Calculated properties

Compound & Symmetry & System & Method & Remark & Result \\
\hline
CaIrZn$_{2}$ & Cmcm, no. 63 & 193Ir Mössbauer parameters & r²SCAN & - & quadrupole splitting ΔE$_{Q}$ of Ir 0.52 mm/s; Ir-site V$_{zz}$ 3.07 ×10²¹ V/m²; Ir quadrupolar asymmetry parameter η$_{Q}$ 0.80 \\
La$_{6}$CoRh$_{2}$Au & R3, no. 146 & 197Au Mössbauer parameters & r²SCAN & - & quadrupole splitting ΔE$_{Q}$ of Au -1.73 mm/s; Au-site V$_{zz}$ -16.3 ×10²¹ V/m²; Au quadrupolar asymmetry parameter η$_{Q}$ 0.00 \\
film of PbSe(110) on SrTa$_{2}$O$_{6}$(001) & - & - & r2SCAN+rVV10 with HSE06 band edges & this method missed its lab check & conduction band offset ΔE$_{c}$ (positive if lower in the substrate) -1.18 eV \\
Ag$_{2}$NiGeS$_{4}$ & P1, no. 1 & - & r²SCAN & - & m$_{e}$* 3.90 mₑ \\
Ca$_{2}$AuAl$_{7}$ & P4mm, no. 99 & - & r²SCAN & - & Au-site V$_{zz}$ -16.2 ×10²¹ V/m²; Au quadrupolar asymmetry parameter η$_{Q}$ 0.00; absolute value of the nuclear quadrupole coupling constant of gold 215 MHz; highest Au NQR frequency 107 MHz \\
Ti3Cu2Zn & P2/m & - & r²SCAN & - & saturation magnetic polarisation J$_{s}$ 0.39 T; P(E$_{F}$) 19 % \\
LaAl$_{0.25}$Lu$_{0.75}$O$_{3}$/Ba$_{0.5}$Pb$_{0.5}$HfO$_{3}$ heterojunction (substrate: LaInO$_{3}$(001)) & - & - & a dielectric-dependent hybrid+SOC & the hole barrier from the first layer into the second missed its lab check & valence band offset ΔE$_{v}$ (positive if lower in the second layer) -0.233 eV \\
MnFeB & Pnma, no. 62 & - & r2SCAN+SOC & - & Mn orbital moment for magnetization along the c axis 0.009 μB; Fe orbital moment for magnetization along the c axis 0.036 μB; Mn orbital magnetic moment (spin quantization axis along b) 0.013 μB; Fe orbital magnetic moment (spin quantization axis along b) 0.039 μB \\